Computed values

| crystal | space group | method | result |
|---|---|---|---|
| LiCuIn2Se4 | I-4 | Boltzmann equation in r2SCAN+rVV10 | relative coherence contribution to the lattice thermal conductivity at 300 K (BTE, r2SCAN) 1.23 %; ratio of κL in the most conductive direction to that in the least conductive at 300 K (Boltzmann transport, r²SCAN) 1.07; κ_lat along the lowest-conductivity axis (T = 300 K, BTE, r²SCAN) 5.56 W/m-K; mean phonon Γ/ω (r2SCAN+vdW, 300 K) 1.6 %; average κL at 300 K (BTE, r2SCAN) 5.69 W/m-K |
| CaGa10O16 | R3m | Boltzmann equation in r2SCAN | relative coherence contribution to the lattice thermal conductivity at 300 K (BTE, r2SCAN) 18.08 %; ratio of κL in the most conductive direction to that in the least conductive at 300 K (Boltzmann transport, r²SCAN) 1.36; κ_lat along the lowest-conductivity axis (T = 300 K, BTE, r²SCAN) 3.91 W/m-K; average frequency-normalised phonon linewidth at 300 K (Boltzmann transport, r2SCAN) 2.72 %; average κL at 300 K (BTE, r2SCAN) 4.38 W/m-K; r2SCAN orientationally averaged lattice thermal conductivity κ_lat for 20 nm grains at 300 K 2.07 W/m-K |